Relaxed structures from a DFT study of Na on Cd's site at the Cd core of the Frank partial of interstitial type in CdTe (F-43m)

They can include metastable forms and reference structures, such as a clean host or a free molecule. Learned potentials proposed many of the starting structures, and made any amorphous part.

The defect in the dipole's cell (Cd311NaTe312, charge -1), relaxed in r2SCAN:
624
Lattice="24.1519 -24.6526 0.0031 23.9229 24.6526 -0.1369 0 0 18.5481" pbc="T T T"
Cd 38.865 -4.844 -0.056
Te 19.862 7.137 -0.051
Te 28.035 7.092 -0.075
Cd 22.587 8.012 -0.066
Cd 30.706 8.122 -0.101
Te 22.672 10.864 -0.087
Te 30.754 10.998 -0.118
Cd 25.366 11.792 -0.104
Cd 17.405 12.198 -0.067
Te 27.924 -15.617 -0.035
Cd 30.613 -14.762 -0.028
Te 14.688 -12.542 0.001
Te 30.624 -11.951 -0.029
Cd 33.394 -11.335 -0.032
Cd 25.305 -10.847 -0.037
Te 33.356 -8.498 -0.041
Te 17.36 -8.42 -0.014
Cd 12.052 -8.168 0.015
Te 25.345 -8.008 -0.034
Cd 36.15 -7.964 0.031
Cd 19.936 -7.17 -0.025
Cd 28.055 -7.101 -0.042
Te 12.223 -5.34 0.043
Te 36.093 -5.154 0.039
Cd 6.766 -5.11 0.002
Te 19.964 -4.307 -0.02
Te 28.105 -4.252 -0.021
Cd 22.642 -3.311 -0.022
Te 6.713 -2.29 -0.011
Te 22.614 -0.452 -0.023
Te 30.891 -0.543 0.006
Cd 37.125 0.242 0.006
Cd 17.054 0.309 -0.027
Cd 25.34 0.456 -0.008
Cd 33.601 0.456 0.003
Te 17.015 3.322 0.026
Te 25.308 3.312 -0.037
Te 33.502 3.41 -0.016
Cd 28.037 4.231 -0.042
Cd 19.744 4.253 -0.025
Te 11.852 8.55 0.029
Cd 14.692 8.771 -0.018
Te 14.633 11.632 -0.029
Cd 11.819 5.795 0.297
Cd 40.5 -1.366 1.98
Te 8.088 1.549 2
Cd 37.811 1.961 1.979
Te 43.124 -2.347 2.103
Cd 13.672 -1.039 2.093
Cd 45.463 2.385 2.087
Cd 34.568 8.673 2.139
Cd 24.107 23.229 2.133
Te 24.19 -23.253 2.246
Te 40.277 -5.816 2.206
Cd 43.02 -5.153 2.175
Te 16.003 -4.689 2.234
Cd 8.062 -1.249 2.216
Te 40.604 1.426 2.186
Cd 5.388 2.393 2.167
Te 12.857 4.105 2.236
Te 37.414 4.69 2.238
Cd 40.039 5.781 2.151
Te 32.084 7.227 2.228
Cd 26.661 8.016 2.244
Te 26.723 10.868 2.217
Te 34.686 11.528 2.173
Cd 21.368 11.868 2.232
Cd 29.387 11.897 2.202
Te 21.407 14.704 2.202
Te 29.452 14.752 2.184
Cd 24.095 15.603 2.19
Cd 16.088 16.025 2.228
Cd 32.038 15.961 2.184
Te 24.102 18.436 2.159
Cd 26.75 19.418 2.166
Te 21.371 -19.449 2.268
Cd 23.994 -18.431 2.271
Te 16.026 -16.054 2.304
Te 31.921 -15.75 2.281
Te 23.952 -15.605 2.28
Cd 18.618 -14.893 2.289
Cd 26.609 -14.642 2.278
Te 34.683 -12.351 2.316
Te 18.661 -12.062 2.297
Cd 13.287 -11.761 2.318
Te 26.621 -11.815 2.287
Cd 21.274 -10.923 2.286
Cd 29.324 -10.947 2.287
Te 37.443 -9.081 2.334
Te 21.318 -8.077 2.29
Te 29.34 -8.119 2.29
Cd 15.944 -7.549 2.273
Cd 32.099 -7.402 2.272
Cd 23.993 -7.078 2.289
Te 8.224 -5.861 2.299
Te 32.093 -4.547 2.295
Te 24.033 -4.228 2.291
Cd 34.914 -4.04 2.35
Cd 18.559 -3.403 2.298
Cd 26.748 -3.312 2.298
Te 2.827 -2.399 2.302
Te 18.5 -0.516 2.299
Te 26.764 -0.456 2.301
Cd 29.51 0.43 2.314
Cd 21.204 0.468 2.288
Te 21.161 3.331 2.292
Te 29.428 3.303 2.285
Cd 23.903 4.223 2.281
Cd 32.109 4.334 2.293
Cd 15.646 4.586 2.268
Te 5.052 5.204 2.258
Cd 7.696 6.098 2.269
Te 23.955 7.077 2.255
Te 15.838 7.5 2.285
Cd 18.59 8.222 2.267
Te 18.64 11.078 2.251
Cd 13.343 12.724 2.299
Te 13.426 -8.92 2.352
Cd 10.802 -4.607 2.358
Te 34.603 -1.056 2.406
Cd 10.535 9.483 2.377
Te 10.876 -1.769 2.455
Cd 36.942 -0.183 3.719
Te 39.031 -2.045 4.304
Cd 44.379 -1.425 4.438
Cd 11.778 5.474 4.443
Cd 25.507 -22.24 4.51
Cd 38.9 -4.84 4.484
Te 4.009 1.441 4.46
Te 44.385 1.384 4.478
Cd 8.973 2.358 4.532
Te 41.412 5.063 4.492
Te 35.933 7.973 4.501
Cd 38.485 9.275 4.478
Te 22.677 10.862 4.548
Te 30.753 11 4.525
Cd 25.369 11.8 4.534
Cd 33.297 12.318 4.497
Te 25.425 14.644 4.507
Cd 28.084 15.645 4.499
Cd 20.117 15.701 4.525
Te 20.143 18.52 4.5
Te 28.107 18.486 4.472
Cd 22.821 19.41 4.489
Te 22.862 22.238 4.457
Te 25.299 -19.415 4.579
Cd 20.088 -18.521 4.608
Cd 27.934 -18.441 4.578
Te 20.01 -15.709 4.611
Te 27.922 -15.621 4.591
Cd 30.607 -14.759 4.581
Cd 22.638 -14.653 4.605
Te 14.694 -12.535 4.628
Te 30.63 -11.943 4.606
Te 22.635 -11.821 4.611
Cd 33.395 -11.304 4.635
Cd 17.247 -11.241 4.605
Cd 25.307 -10.846 4.61
Te 9.503 -9.489 4.641
Te 33.359 -8.467 4.617
Te 17.34 -8.392 4.593
Te 25.344 -8.008 4.613
Cd 36.146 -7.947 4.642
Cd 19.932 -7.182 4.607
Cd 28.054 -7.105 4.615
Cd 6.795 -5.073 4.593
Te 19.971 -4.32 4.598
Te 28.104 -4.257 4.624
Cd 14.69 -3.945 4.627
Cd 30.861 -3.438 4.618
Cd 22.646 -3.311 4.603
Te 6.831 -2.243 4.558
Cd 4.144 -1.378 4.588
Te 22.624 -0.453 4.598
Cd 17.102 0.406 4.626
Cd 25.349 0.457 4.608
Cd 41.747 2.265 4.602
Te 25.305 3.312 4.603
Te 33.555 3.334 4.573
Te 16.966 3.359 4.588
Cd 28.031 4.228 4.6
Cd 19.723 4.25 4.6
Cd 35.849 5.13 4.579
Te 8.97 5.162 4.594
Te 19.86 7.133 4.587
Te 28.037 7.091 4.562
Cd 22.586 8.009 4.574
Cd 30.707 8.128 4.55
Te 11.837 8.315 4.63
Cd 14.647 8.73 4.591
Te 14.606 11.588 4.613
Cd 17.381 12.164 4.571
Te 17.377 14.994 4.552
Cd 12.028 -8.128 4.671
Te 12.137 -5.291 4.746
Te 36.089 -5.075 4.731
Te 14.584 -1.086 4.682
Te 30.817 -0.544 4.685
Cd 33.539 0.35 4.719
Te 11.715 1.759 4.938
Cd 11.555 -1.101 5.081
Cd 37.761 1.934 5.264
Te 43.064 -2.336 6.742
Cd 40.433 -1.367 6.657
Te 40.221 -5.79 6.825
Cd 42.969 -5.146 6.805
Te 7.669 1.395 6.792
Te 40.22 1.408 6.771
Cd 45.646 2.396 6.771
Te 37.385 4.344 6.794
Cd 39.87 5.732 6.752
Cd 34.531 8.699 6.835
Te 34.676 11.541 6.829
Cd 29.38 11.906 6.839
Te 21.418 14.693 6.839
Te 29.44 14.758 6.824
Cd 24.105 15.599 6.828
Cd 32.024 15.968 6.814
Te 24.135 18.433 6.8
Cd 26.787 19.419 6.794
Cd 24.155 23.236 6.752
Te 24.349 -23.243 6.883
Te 21.42 -19.448 6.917
Te 29.199 -19.403 6.911
Cd 24.033 -18.417 6.905
Te 15.986 -16.094 6.933
Te 31.904 -15.713 6.912
Te 23.981 -15.592 6.918
Cd 18.579 -14.917 6.919
Cd 26.64 -14.629 6.917
Te 34.691 -12.399 6.931
Te 18.636 -12.076 6.925
Te 26.649 -11.799 6.924
Cd 21.25 -10.936 6.927
Cd 29.352 -10.915 6.927
Te 37.433 -9.072 6.943
Te 21.3 -8.086 6.929
Te 29.395 -8.078 6.932
Cd 15.972 -7.611 6.941
Cd 32.153 -7.312 6.942
Cd 23.972 -7.083 6.927
Te 8.16 -5.853 6.943
Te 16.09 -4.759 6.928
Te 32.191 -4.441 6.949
Te 24.012 -4.233 6.929
Cd 18.606 -3.388 6.917
Cd 26.726 -3.323 6.937
Te 2.876 -2.396 6.896
Cd 8.073 -1.416 6.946
Te 18.546 -0.509 6.921
Te 26.713 -0.466 6.949
Cd 21.237 0.474 6.917
Cd 5.058 2.44 6.865
Te 21.15 3.336 6.921
Te 29.434 3.301 6.918
Cd 23.89 4.225 6.916
Cd 32.148 4.263 6.892
Cd 7.707 6.149 6.899
Te 23.955 7.078 6.893
Te 32.089 7.181 6.856
Te 15.815 7.482 6.922
Cd 26.66 8.017 6.876
Cd 18.586 8.209 6.906
Cd 10.538 9.414 6.921
Te 26.72 10.87 6.854
Te 18.64 11.062 6.885
Cd 21.37 11.856 6.867
Cd 13.34 12.727 6.93
Cd 16.082 16.047 6.861
Cd 13.293 -11.783 6.95
Te 13.439 -8.944 6.967
Cd 34.967 -3.674 7.015
Te 35.078 -0.731 7.02
Cd 29.436 0.431 6.988
Cd 15.909 4.536 6.98
Cd 10.691 -4.531 7.078
Te 12.979 4.719 7.1
Te 10.747 -1.761 7.594
Te 12.014 2.137 7.646
Te 14.538 -0.917 8.82
Cd 9.216 2.519 8.795
Te 39.017 -2.019 9
Cd 44.388 -1.414 9.046
Te 44.296 1.397 9.022
Cd 41.639 2.315 9.037
Cd 35.876 4.95 9.137
Te 41.377 5.102 9.06
Te 35.975 7.847 9.091
Cd 38.477 9.253 9.122
Cd 33.282 12.34 9.144
Cd 28.072 15.635 9.146
Te 20.151 18.53 9.104
Te 28.076 18.471 9.132
Cd 22.827 19.427 9.106
Te 22.877 22.256 9.066
Te 25.293 -19.404 9.235
Cd 20.075 -18.521 9.221
Cd 27.928 -18.43 9.235
Te 20.001 -15.708 9.234
Te 27.928 -15.614 9.242
Cd 30.618 -14.756 9.248
Cd 22.632 -14.66 9.232
Te 30.633 -11.943 9.248
Te 22.634 -11.827 9.239
Cd 25.304 -10.849 9.239
Te 25.34 -8.011 9.241
Cd 19.934 -7.172 9.25
Cd 28.05 -7.11 9.247
Cd 38.914 -4.811 9.165
Cd 14.665 -3.762 9.155
Cd 37.03 0.116 9.159
Cd 17.055 0.307 9.248
Te 3.947 1.425 9.23
Te 25.299 3.312 9.236
Te 33.534 3.288 9.217
Cd 28.026 4.229 9.229
Te 9.05 5.257 9.209
Te 19.861 7.134 9.227
Te 28.03 7.091 9.196
Cd 22.585 8.011 9.212
Cd 30.701 8.12 9.161
Te 22.671 10.863 9.192
Te 30.751 10.996 9.152
Te 14.642 11.623 9.235
Cd 25.364 11.793 9.174
Cd 17.416 12.184 9.204
Te 25.414 14.637 9.154
Te 17.395 15.009 9.169
Cd 20.135 15.713 9.154
Cd 25.469 -22.226 9.262
Te 14.685 -12.55 9.273
Cd 17.247 -11.273 9.254
Cd 33.406 -11.337 9.253
Te 9.499 -9.475 9.27
Te 33.362 -8.491 9.254
Te 17.358 -8.423 9.26
Cd 12.052 -8.169 9.29
Cd 36.142 -7.942 9.253
Te 12.222 -5.341 9.317
Cd 6.766 -5.108 9.28
Te 36.091 -5.071 9.261
Te 19.961 -4.31 9.254
Te 28.101 -4.261 9.251
Cd 30.853 -3.442 9.275
Cd 22.638 -3.312 9.252
Te 6.713 -2.288 9.265
Cd 4.05 -1.394 9.253
Te 30.847 -0.551 9.287
Te 22.608 -0.453 9.252
Cd 33.596 0.289 9.305
Cd 25.331 0.457 9.273
Te 17.014 3.319 9.303
Cd 19.742 4.251 9.253
Te 11.852 8.551 9.303
Cd 14.693 8.762 9.254
Cd 11.818 5.795 9.569
Cd 37.755 1.937 11.032
Cd 40.516 -1.38 11.291
Te 8.091 1.549 11.275
Te 40.284 -5.829 11.43
Cd 43.023 -5.156 11.437
Te 43.139 -2.35 11.379
Cd 13.672 -1.04 11.367
Te 40.536 1.416 11.43
Cd 5.393 2.394 11.446
Cd 45.443 2.378 11.39
Cd 40.013 5.773 11.42
Cd 34.576 8.659 11.4
Te 34.69 11.516 11.441
Te 24.097 18.439 11.441
Cd 26.747 19.42 11.445
Cd 24.102 23.229 11.412
Te 24.175 -23.253 11.531
Te 21.369 -19.453 11.55
Cd 23.992 -18.433 11.55
Te 37.443 -9.084 11.545
Cd 15.944 -7.551 11.547
Te 16.004 -4.691 11.508
Cd 8.062 -1.249 11.492
Te 29.429 3.3 11.545
Te 12.857 4.105 11.509
Cd 32.115 4.317 11.492
Cd 15.645 4.586 11.544
Te 37.403 4.649 11.486
Te 5.053 5.204 11.534
Cd 7.697 6.098 11.544
Te 23.955 7.077 11.532
Te 32.09 7.214 11.474
Cd 26.661 8.016 11.517
Cd 18.589 8.223 11.545
Te 26.722 10.868 11.492
Te 18.639 11.079 11.533
Cd 21.367 11.869 11.51
Cd 29.386 11.896 11.474
Cd 13.343 12.721 11.55
Te 21.405 14.705 11.484
Te 29.451 14.752 11.459
Cd 24.093 15.606 11.469
Cd 16.09 16.013 11.49
Cd 32.037 15.962 11.46
Te 16.018 -16.06 11.575
Te 31.921 -15.75 11.556
Te 23.949 -15.606 11.556
Cd 18.611 -14.899 11.562
Cd 26.606 -14.643 11.554
Te 34.682 -12.352 11.6
Te 18.658 -12.066 11.57
Cd 13.287 -11.766 11.589
Te 26.619 -11.817 11.561
Cd 21.271 -10.926 11.561
Cd 29.323 -10.949 11.567
Te 13.427 -8.923 11.624
Te 21.316 -8.079 11.564
Te 29.339 -8.121 11.572
Cd 32.098 -7.405 11.588
Cd 23.99 -7.081 11.567
Te 8.224 -5.861 11.575
Cd 10.802 -4.608 11.634
Te 32.089 -4.55 11.597
Te 24.029 -4.231 11.563
Cd 18.558 -3.404 11.573
Cd 26.743 -3.315 11.574
Te 2.822 -2.397 11.578
Te 18.5 -0.517 11.575
Te 26.756 -0.458 11.578
Cd 29.5 0.428 11.624
Cd 21.203 0.468 11.567
Te 21.161 3.331 11.569
Cd 23.903 4.223 11.561
Te 15.838 7.5 11.561
Cd 34.907 -4.035 11.669
Te 10.876 -1.769 11.73
Te 34.62 -1.062 11.716
Cd 10.535 9.482 11.654
Cd 37.014 -0.122 12.944
Te 39.025 -2.08 13.581
Cd 38.886 -4.891 13.707
Cd 44.367 -1.416 13.727
Te 4.006 1.44 13.734
Cd 11.78 5.475 13.716
Te 28.105 18.484 13.749
Te 22.85 22.244 13.735
Cd 25.504 -22.243 13.789
Te 6.828 -2.243 13.833
Te 44.292 1.393 13.752
Cd 8.979 2.358 13.805
Te 33.52 3.415 13.815
Cd 35.857 5.122 13.829
Te 41.39 5.06 13.761
Te 28.043 7.09 13.831
Te 35.944 7.968 13.764
Cd 30.717 8.12 13.803
Cd 38.489 9.279 13.753
Te 22.676 10.864 13.826
Te 30.758 10.995 13.79
Cd 25.368 11.8 13.81
Cd 17.371 12.176 13.846
Cd 33.303 12.311 13.765
Te 25.423 14.644 13.784
Te 17.36 15.006 13.833
Cd 28.083 15.643 13.775
Cd 20.101 15.707 13.8
Te 20.123 18.525 13.778
Cd 22.801 19.414 13.766
Te 25.298 -19.418 13.855
Cd 20.071 -18.53 13.884
Cd 27.933 -18.444 13.854
Te 20.001 -15.716 13.885
Te 27.917 -15.625 13.866
Cd 30.602 -14.765 13.857
Cd 22.628 -14.657 13.879
Te 14.695 -12.533 13.902
Te 30.621 -11.952 13.884
Te 22.632 -11.825 13.884
Cd 33.382 -11.303 13.921
Cd 17.249 -11.24 13.88
Cd 25.303 -10.847 13.885
Te 9.505 -9.494 13.912
Te 33.354 -8.476 13.913
Te 17.341 -8.391 13.867
Cd 12.03 -8.13 13.943
Te 25.344 -8.009 13.888
Cd 36.155 -7.977 13.865
Cd 19.933 -7.182 13.882
Cd 28.055 -7.102 13.904
Te 36.123 -5.167 13.933
Cd 6.793 -5.073 13.869
Te 19.972 -4.32 13.872
Te 28.099 -4.254 13.894
Cd 14.691 -3.946 13.901
Cd 22.648 -3.31 13.879
Cd 4.141 -1.378 13.864
Te 22.627 -0.453 13.874
Cd 17.103 0.408 13.901
Cd 25.354 0.455 13.892
Cd 41.624 2.253 13.87
Te 25.314 3.311 13.876
Te 16.967 3.362 13.864
Cd 28.043 4.229 13.87
Cd 19.725 4.253 13.877
Te 8.972 5.162 13.867
Te 19.86 7.136 13.865
Cd 22.587 8.011 13.851
Te 11.838 8.314 13.904
Cd 14.646 8.739 13.863
Te 14.597 11.596 13.878
Te 12.138 -5.293 14.02
Cd 30.866 -3.469 13.975
Te 14.586 -1.087 13.955
Te 30.843 -0.545 13.961
Cd 33.533 0.467 13.975
Te 11.721 1.759 14.212
Cd 11.559 -1.1 14.355
Cd 37.484 1.789 14.819
Cd 40.406 -1.387 15.942
Te 43.047 -2.336 16.024
Cd 45.609 2.385 16.021
Cd 39.857 5.722 16.026
Cd 24.149 23.235 16.028
Te 24.32 -23.244 16.148
Te 40.19 -5.769 16.111
Cd 42.935 -5.148 16.085
Te 7.674 1.394 16.064
Te 40.144 1.388 16.066
Cd 5.064 2.438 16.136
Te 37.353 4.36 16.079
Te 32.088 7.214 16.129
Cd 26.668 8.015 16.149
Cd 34.549 8.698 16.102
Te 26.725 10.868 16.127
Te 34.681 11.541 16.099
Cd 21.363 11.863 16.141
Cd 29.388 11.897 16.109
Te 21.407 14.699 16.114
Te 29.444 14.751 16.096
Cd 24.096 15.602 16.102
Cd 32.026 15.965 16.085
Cd 16.048 16.072 16.141
Te 24.124 18.436 16.073
Cd 26.778 19.418 16.068
Te 21.414 -19.453 16.186
Te 29.2 -19.406 16.185
Cd 24.026 -18.418 16.176
Te 15.98 -16.1 16.21
Te 31.902 -15.719 16.186
Te 23.976 -15.593 16.19
Cd 18.572 -14.92 16.194
Cd 26.636 -14.626 16.19
Te 34.69 -12.407 16.206
Te 18.636 -12.078 16.199
Cd 13.295 -11.781 16.224
Te 26.65 -11.797 16.198
Cd 21.25 -10.937 16.201
Cd 29.352 -10.9 16.201
Te 37.411 -9.076 16.218
Te 13.441 -8.942 16.241
Te 21.301 -8.087 16.203
Te 29.415 -8.069 16.205
Cd 15.973 -7.61 16.215
Cd 32.168 -7.212 16.216
Cd 23.974 -7.083 16.201
Te 8.163 -5.856 16.215
Te 16.092 -4.757 16.203
Te 32.292 -4.383 16.219
Te 24.014 -4.232 16.204
Cd 18.608 -3.387 16.191
Cd 26.731 -3.321 16.212
Te 2.87 -2.396 16.17
Cd 8.075 -1.417 16.219
Te 18.547 -0.507 16.195
Te 26.733 -0.463 16.223
Cd 21.239 0.475 16.192
Te 21.156 3.338 16.195
Te 29.439 3.306 16.193
Cd 23.899 4.224 16.19
Cd 32.138 4.307 16.166
Cd 7.708 6.145 16.174
Te 23.962 7.078 16.167
Te 15.812 7.49 16.197
Cd 18.583 8.219 16.18
Cd 10.535 9.411 16.195
Te 18.631 11.073 16.161
Cd 13.339 12.738 16.204
Na 35.26 -3.303 16.259
Te 35.216 -0.155 16.281
Cd 29.466 0.432 16.264
Cd 15.909 4.544 16.254
Cd 10.692 -4.531 16.35
Te 12.979 4.721 16.374
Te 10.748 -1.761 16.868
Te 12.017 2.138 16.921
Te 14.537 -0.915 18.094
Cd 9.217 2.518 18.07
Te 38.961 -2.027 18.275
Cd 44.382 -1.414 18.32
Te 44.281 1.398 18.29
Cd 41.61 2.296 18.287
Te 41.372 5.09 18.328
Te 22.871 22.256 18.342
Cd 14.665 -3.76 18.429
Cd 35.889 4.983 18.427
Te 35.976 7.875 18.381
Cd 38.483 9.264 18.401
Cd 33.285 12.339 18.415
Te 25.415 14.635 18.422
Te 17.378 15.024 18.445
Cd 28.074 15.631 18.415
Cd 20.12 15.718 18.43
Te 20.136 18.535 18.382
Te 28.077 18.469 18.401
Cd 22.814 19.426 18.38
Cd 25.466 -22.228 18.515
Te 25.29 -19.406 18.504
Cd 20.066 -18.526 18.488
Cd 27.925 -18.433 18.507
Te 19.999 -15.711 18.507
Cd 22.629 -14.661 18.505
Te 22.635 -11.828 18.514
Cd 17.25 -11.269 18.528
Te 9.501 -9.475 18.543
Cd 30.871 -3.463 18.465
Cd 4.051 -1.395 18.523
Te 3.946 1.424 18.497
Te 9.051 5.256 18.484
